Calculated properties

According to DD-r2SCAN, scandium substituting for hafnium paired with tantalum substituting for hafnium in baddeleyite-type hafnium oxide (ground-state configuration in each charge state) (remark: the supercell may bias an open shell's anisotropy; not checked against measurements) has a linear strain dependence of the formation energy under in-plane biaxial tension on (001), defect charge +1, Fermi level pinned at the valence band edge of 78 meV/% and a dE^f/dε under [100] uniaxial tension, charge state +1, EF = EV of 37 meV/%.

At the HSE level, Ca on Ga's site next to F on O's site in β-Ga2O3 (C2/m) (in its lowest form at each charge) (remark: the supercell may bias an open shell's anisotropy; not checked against measurements) shows a linear strain dependence of the formation energy under in-plane biaxial tension on (001), defect charge +1, Fermi level pinned at the valence band edge of -236 meV/% and a dE^f/dε under [100] uniaxial tension, charge state +1, EF = EV of -51 meV/%.

According to DD-r2SCAN, titanium substituting for yttrium in cubic yttrium oxide (#206) (ground-state configuration in each charge state) (remark: the supercell may bias an open shell's anisotropy; not checked against measurements) has a linear strain dependence of the formation energy under in-plane biaxial tension on (001), defect charge -1, Fermi level pinned at the valence band edge of 30 meV/%, a dE_f/dε for uniaxial stress ∥ [110] (ε > 0 in tension, q = -1, EF = E_VBM, min. over orientations) of 5 meV/% and an upper limit over orientations of the formation energy vs. tensile strain slope, uniaxial stress along [110], charge -1, Fermi energy at the valence band edge of 20 meV/%.

At the HSE level, Mg on In's site next to N on O's site in bixbyite In2O3 (Ia-3) (in its lowest form at each charge) (remark: the supercell may bias an open shell's anisotropy; not checked against measurements) shows a (dE_f/dε_∥)_min over orientations, (001) biaxial strain, tension positive, q = +1, EF = E_VBM of -36 meV/%, a biaxial strain coefficient of the defect formation energy ((001) plane, tensile positive), highest value over all orientations, charge state +1, Fermi energy at the valence-band edge of 62 meV/%, a dE_f/dε for uniaxial stress ∥ [110] (ε > 0 in tension, q = +1, EF = E_VBM, min. over orientations) of -17 meV/% and an upper limit over orientations of the formation energy vs. tensile strain slope, uniaxial stress along [110], charge +1, Fermi energy at the valence band edge of 59 meV/%.